Calculated properties

At the DFT-PBEsol level, MgCdHg2S4 (R3m, #160) (remark: without LO-TO splitting) shows a highest zone-center phonon frequency of 352 cm⁻¹.